{"compound": "HfSiC2", "space_group": "P3m1", "method": "MACE-MPA-0 (machine-learned potential)", "ΔH_f [eV/atom]": -0.12}